{"formula": "PtPdIr", "sg": "#129", "case": "double counting: fixed, kelvin: 600", "xc": "r2SCAN+DMFT at 600 K with a fixed double counting", "proportion of states on the magnetic ions at the poorer edge of the DMFT band gap, defined as 0 if the gap is absent or set by a broad band [%]": 0.00}
{"formula": "Ta2Bi2CaO9", "sg": "#12", "xc": "HSE", "calculated band gap Eg [eV]": 3.63}
{"formula": "MnW3", "sg": "#225", "xc": "r²SCAN", "compression modulus [GPa]": 252}
{"formula": "LaCa3Si8", "sg": "#164", "xc": "r²SCAN", "net magnetization [μB/atom]": 0.00}
{"formula": "Ir2GaGe", "sg": "Pmn21", "xc": "r2SCAN+rVV10", "net magnetization [μB/atom]": 0.00}
{"formula": "TaNi2BO6", "sg": "#62", "xc": "r2SCAN+U", "ΔHf [eV/atom]": -2.31}
{"formula": "In2Cu2Te3S", "sg": "#5", "xc": "r2SCAN+rVV10", "calculated band gap Eg [eV]": 0.43}
{"formula": "SnMg6Ca3GeSi3", "sg": "#173", "xc": "r²SCAN", "net magnetization [μB/atom]": 0.00}
{"formula": "Ga4Ge3SiO8N4", "sg": "#3", "case": "temperature: 300, bands: hse06, carriers: electrons, doping: 19", "xc": "AMSET (r2SCAN's bands fitted to HSE06's, with spin-orbit coupling)", "electron mobility at 300 K (AMSET) [cm² V⁻¹ s⁻¹]": 410, "μe (AMSET, 300 K, second-best axis) [cm² V⁻¹ s⁻¹]": 428, "relative contribution of polar optical phonons to electron scattering in the pure crystal at 300 K [%]": 91, "electron POP scattering rate at 300 K (undoped crystal) [per ps]": 13.5, "electron drift mobility μ computed using AMSET at a carrier density of 10¹⁹ cm⁻³ and 300 K [cm² V⁻¹ s⁻¹]": 178, "AMSET n-type conductivity at 300 K for n = 10¹⁹ cm⁻³ [S/cm]": 286}
{"formula": "Sn3CuBiSe5", "sg": "#156", "xc": "HSE", "net magnetization [μB/atom]": 0.00}
{"formula": "TaLaO4", "sg": "#15", "xc": "r²SCAN", "r2SCAN full-QHA average linear CTE at 300 K [×10⁻⁶ K⁻¹]": 11.3, "proportion of the positive part of the thermal expansion coefficient α at 300 K cancelled by phonons with Grüneisen parameter γ < 0, from the r2SCAN functional [%]": 0.00, "lowest linear thermal expansion coefficient in any direction at 300 K (r2SCAN) [×10⁻⁶ K⁻¹]": -8.0, "r2SCAN linear thermal expansion coefficient (LTEC) along the direction of maximum expansion at 300 K [×10⁻⁶ K⁻¹]": 21.5, "coefficient of linear thermal expansion α along the lowest-expansion axis (300 K, r²SCAN) [×10⁻⁶ K⁻¹]": -8.0, "observed": "TaLaO4 (layered perovskite): linear thermal expansion coefficient 5.33 10⁻⁶/K (dilatometry)"}
{"formula": "CsNiO2", "sg": "I-42d", "xc": "r2SCAN+U", "mean atomic volume [Å^3/atom]": 17.6}
{"formula": "MoTaCN", "sg": "#156", "case": "spin-orbit: if heavy", "xc": "Ziman's formula (on r2SCAN's electron-phonon coupling, with PBEsol's spin-orbit correction)", "(1/ρ)(dρ/dT) of the phonon-limited resistivity at 300 K in r2SCAN with any SOC correction [% per K]": 0.478}
{"formula": "Cr2PrSi2C", "sg": "#123", "case": "spin-unpolarized", "xc": "r²SCAN", "mean atomic volume [Å^3/atom]": 14.2}
{"formula": "Zr5CuAlTe2", "sg": "Cmc21", "xc": "r2SCAN+rVV10", "remark": "the magnetic order is undecided", "net magnetization [μB/atom]": 0.08}
{"formula": "AuCu2", "sg": "#65", "xc": "r²SCAN", "net magnetization [μB/atom]": 0.00}
{"formula": "ordered Mg0.5Cd0.5P2", "sg": "#22", "xc": "r2SCAN+rVV10", "calculated band gap Eg [eV]": 1.62}
{"formula": "SnNb2ZrH6", "sg": "#139", "xc": "r²SCAN", "mean atomic volume [Å^3/atom]": 9.9}
{"formula": "Ta3O7F", "sg": "Cmmm", "xc": "r²SCAN", "net magnetization [μB/atom]": 0.00}
{"formula": "TaNb2Te", "sg": "P4/nmm", "xc": "r2SCAN+rVV10", "mean atomic volume [Å^3/atom]": 20.7}
{"formula": "Cu4MgAs2", "sg": "#136", "xc": "GGA-PBEsol", "shear modulus of elasticity [GPa]": 32, "Young's modulus (Y) [GPa]": 88}
{"formula": "Be4AsTe3", "sg": "#121", "xc": "r2SCAN+rVV10", "ΔHf [eV/atom]": -0.30}
{"formula": "PtRh3Y3LaSbTe3", "sg": "#160", "xc": "r2SCAN's bands fitted to HSE06's (with spin-orbit coupling)", "bandgap of the input band structure (HSE06 with SOC) [eV]": 0.71}
{"formula": "Al4GeSiAs4", "sg": "#160", "case": "temperature: 500", "xc": "Boltzmann equation in r2SCAN", "average κL at 500 K (BTE, r2SCAN) [W m⁻¹ K⁻¹]": 39.52, "lowest principal lattice thermal conductivity at 500 K from the phonon Boltzmann equation with r2SCAN force constants [W m⁻¹ K⁻¹]": 31.77, "highest-to-lowest directional ratio of lattice thermal conductivity κl at 500 K obtained by solving the BTE with r2SCAN force constants": 1.37, "mean fractional phonon linewidth at T = 500 K from r²SCAN Boltzmann transport calculations [%]": 0.51}